Crystal	Case	Theory	Remark	Closest bonding distance of adsorbate O to surface Ti [Å]
O₂ adsorbed on TiN(111) terminated by a NH monolayer that continues the N sublattice	1.08 intact molecules per nm²	RPBE	an idealized termination; a bond of the surface opens	1.86